{"formula": "K2Ti6O13", "sg": "C2/m", "xc": "r²SCAN+rVV10", "ρ_calc [g/cm³]": 3.36, "decomposition energy (negative if stable) [meV/atom]": 43, "atomisation energy per atom [eV per atom]": 6.46}
{"formula": "BiSeI", "sg": "Pnma", "xc": "r²SCAN+rVV10", "ρ_calc [g/cm³]": 6.97, "decomposition energy (negative if stable) [meV/atom]": -20, "atomisation energy per atom [eV per atom]": 2.73, "experiment": "density 7.16 g/cm³ (298 K, X-ray)"}
{"formula": "MnTiF₈", "sg": "Imm2, no. 44", "xc": "r²SCAN+U", "ρ_calc [g/cm³]": 3.51, "decomposition energy (negative if stable) [meV/atom]": 8}
{"formula": "silica (SiO₂)", "sg": "P2₁/c, no. 14", "xc": "DFT (PBE)", "ρ_calc [g/cm³]": 4.19, "decomposition energy (negative if stable) [meV/atom]": 243, "atomisation energy per atom [eV per atom]": 6.14, "experiment": "SiO2 (amorphous, fused quartz): density 2200 kg/m³ (298 K); SiO2 (phase not stated): cohesive energy 6.25 eV per atom (from heats of formation and atomization)"}